Formula & Symmetry & Case & Method & Remark & Result & experimental value \\
\hline
VPd$_2$Cu & P4/mmm, no. 123 & - & LDA & doubtful: it includes the strain energy of another functional's geometry & formation energy -0.19 eV/atom & - \\
Rh$_8$Al & I4/mmm, no. 139 & (110) face, 17.0 Å thin film & r²SCAN & - & γ$_{surf}$ 2.37 J/m2 & - \\
Sc4ZrRu5 & P4/mmm & (110) surface, 6.8 Å film & PBEsol & - & density of states within about 0.2 eV of the Fermi energy 1.157 states/eV per atom & - \\
Ba2CuO4 & I4/mmm & (001) surface, 19.1 Å film & r²SCAN & doubtful & γ$_{surf}$ 0.40 J/m2 & - \\
Ba$_3$SrTa$_2$O$_9$ & P$\bar{3}$m1, no. 164 & selenium at the tantalum position (Se$_{\mathrm{Ta}}$), on 1 of 4 sublattice sites & r2SCAN+rVV10 & - & total spin magnetic moment of the cell 1 μ_B; largest local spin magnetic moment μ$_{spin}$ 0.172 μ_B & - \\
Ga$_5$AlP$_3$Sb$_3$ & Pmm2, no. 25 & neutral phosphorus monovacancy (V$_{\mathrm{P}}$) (site 2 of 3), 24-atom host supercell, chemical potentials taken from the elemental phases & r2SCAN+D4 & doubtful: it includes the strain energy of another functional's geometry & defect formation enthalpy ΔH$_f$ 3.49 eV & - \\
ThZn4 & I4/mmm & (100) surface, 8.4 Å film & PBEsol & - & vacuum work function 4.01 eV & - \\
ZrNi3Ge2 & P63/mmc & (10-10) surface, 6.8 Å film & HSE06 & doubtful: it includes the strain energy of another functional's geometry & γ$_{surf}$ 1.96 J/m2 & - \\
Sn$_2$HfF$_8$ & C2/m, no. 12 & sheet, 1 monolayer & HSE06 & - & calculated smallest valence-to-conduction band gap at the same k-point 6.147 eV & - \\
Rh7Si & Pmm2 & - & TM & - & density of states within about 0.4 eV of the Fermi energy 1.265 states/eV per atom & - \\
Sc3RuAl3Sn2 & P-62m & - & SevenNet-l3i5 (machine-learned potential) & - & formation energy -0.63 eV/atom & - \\
Ni$_5$GeAs$_2$ & - & (001) film, film thickness ~11 Å, plane indexed on the ordered lattice, P replacing the outermost As atoms & LDA & - & density of states within about 0.2 eV of the Fermi energy 0.588 states/eV per atom & - \\
tetragonal rutile SnO$_2$ & - & platinum at the tin position (Pt$_{\mathrm{Sn}}$), on 1 of 8 sublattice sites & r²SCAN & - & energy of substitution 3.97 eV & - \\
ScNbSi & P4/nmm, no. 129 & (100) face, 5.8 Å thin film & MVS & - & vacuum work function 3.74 eV & - \\
InSb3STe5 & Cm & sheet, 3 layers & vdW-DF3-opt2 & doubtful & ionization potential (IP) 5.30 eV & - \\
Co$_3$Cu$_3$Al$_8$ & P$\bar{1}$, no. 2 & neutral copper monovacancy (V$_{\mathrm{Cu}}$) (10-fold site), 28-atom host supercell & LDA & - & density of states within about 0.4 eV of the Fermi energy 0.389 states/eV per atom & - \\
zinc-blende CdSe & F-43m & - & HSE06@PBE & - & calculated E$_{gap}$ 1.40 eV & band gap = 1.67 eV (zincblende) \\
Y$_2$Sc$_2$In$_3$N$_7$ & R3m, no. 160 & neutral indium monovacancy (V$_{\mathrm{In}}$) (site 1 of 3), 42-atom host supercell, chemical potentials taken from the elemental phases & MS-PBEl & doubtful: it includes the strain energy of another functional's geometry & defect formation enthalpy ΔH$_f$ 5.09 eV & - \\
ordered PdSe$_{0.25}$S$_{1.75}$ & P3m1, no. 156 & - & rVV10 & - & atomic volume 18.6 Å^3/atom & - \\
HfTiNbSn & - & (110) film, about 12 Å thick, with Al for the outermost Sn & r²SCAN & - & density of states within about 0.2 eV of the Fermi energy 0.969 states/eV per atom & - \\
ordered Zr$_{0.25}$Ti$_{0.75}$Te$_2$ & - & iodine at the tellurium position (I$_{\mathrm{Te}}$) (next to 3 Ti) in a sheet, on 1 of 24 sublattice sites & r²SCAN & doubtful & total spin magnetic moment of the cell 0.500 μ_B; largest local spin magnetic moment μ$_{spin}$ 0.087 μ_B & - \\
ordered Rb$_{0.8}$K$_{0.2}$F & I4/m, no. 87 & strontium at the rubidium position (Sr$_{\mathrm{Rb}}$), on 1 of 12 sublattice sites & HSE06 & doubtful: it includes the strain energy of another functional's geometry & energy of substitution 0.32 eV & - \\
Mg$_3$Zr$_2$ & R$\bar{3}$m, no. 166 & - & PBEsol & - & atomic volume 22.7 Å^3/atom & - \\
CsCuZnSe$_2$ & Cmme, no. 67 & - & PBEsol & - & formation energy -0.69 eV/atom & - \\